{"compound": "orthorhombic Al3PAs2", "space_group": "Imm2, no. 44", "system": "at the lattice parameters of Ga3PAs2", "method": "PBE+D4", "remark": "doubtful", "electron band mass [m0]": 0.32}
{"compound": "orthorhombic HgBe3S2Se2", "space_group": "Pmm2, no. 25", "system": "+1% isotropic strain within the (010) plane", "method": "r2SCAN meta-GGA", "electron band mass [m0]": 0.29}